DFT results

Calculations on atomic Mo adsorbed on Si-terminated Mo3Si(110) precovered with 5.9 Si per nm² (1.35 nm² cell) with rev-vdW-DF2 (remark: the surface itself rearranges) yield a shortest bond from adsorbate Mo to surface Si of 2.43 Å and a shortest bond from adsorbate Mo to surface Mo of 2.49 Å.